{"compound": "Ge₂Na", "space_group": "P-3m1, No. 164", "system": "constrained to the SrGe₂ lattice", "method": "PET-OMAD-S (machine-learned potential)", "remark": "without LO-TO splitting", "top optical phonon [cm⁻¹]": 229}
{"compound": "AlO₃Y", "space_group": "R-3c, No. 167", "system": "-3.6% strain along [0001], no Poisson relaxation", "method": "GGA-PBEsol", "remark": "without LO-TO splitting", "top optical phonon [cm⁻¹]": 802}